Simulation summary

We ran the Bethe-Salpeter equation for an X-ray absorption spectrum (on r2SCAN's bands) on CdLiBO3 (#2) and found that its σ_abs at the first B K-edge XAS peak (BSE) is 8.80 Mb.

We ran the Bethe-Salpeter equation for an X-ray absorption spectrum (on r2SCAN's bands) on TaBO4 (#141) and found that its σ_abs at the first B K-edge XAS peak (BSE) is 2.66 Mb.